## the aqueous cleavage of the Si-N bond of Si(NHSiH3)2F-NHSiH3 (a cluster model of silicon nitride) by two HF, 3 further explicit waters, etchant at 1 mol/L, its parts already together, an alternative to the lowest path found, associative path
ωB97M-V/C-PCM//B3LYP-D4 results
remark: this method missed its lab check; ωB97M-V's Si-N barriers are far below those from measured etch rates
Δ‡G at 25 °C (greatest increase from the reactants or any preceding local minimum): 67.0 kJ mol⁻¹